{"formula": "Ru (ruthenium metal)", "sg": "P63/mmc", "case": "cleavage along a (0001) plane doped with Sn at Ru sites, Sn areal density 3.95 nm⁻², i.e. 1 per 4 in-plane primitive cells, uncharged cell, interlayer spacing 2.13 Å at the cut", "xc": "PBEsol on rescaled r²SCAN geometries", "remark": "the same calculation in r2SCAN missed its lab check; may be of another magnetic state", "relaxed ΔW_sep per Sn atom (bulk-to-surface E_seg, negative if embrittling) [eV]": -2.33, "relative change in relaxed work of separation with respect to the pure crystal [%]": -24.3}